crystal; case; functional; result
reaction Ru(dmbd)* + O* → Ru(CH3C(CH2)C(CH2)CH2)* + OH* on Ru(10-15); dmbd: 2,3-dimethylbutadiene; harmonic transition-state theory on RPBE//rev-vdW-DF2; "log10 of the forward rate constant in s⁻¹ at 200 °C, per site at unit coverages -3.2; log10 of the forward rate constant in s⁻¹ at 300 °C, per site at unit coverages -0.5; log10 of the forward rate constant in s⁻¹ at 400 °C, per site at unit coverages 1.5; log10 of the reverse reaction rate per site in s⁻¹ at unit coverages and 300 °C -1.7"
fcc copper; migration of the Zn_Cu–Vac_Cu pair, path: the lowest for long-range travel; GGA-PBEsol; migration barrier 0.82 eV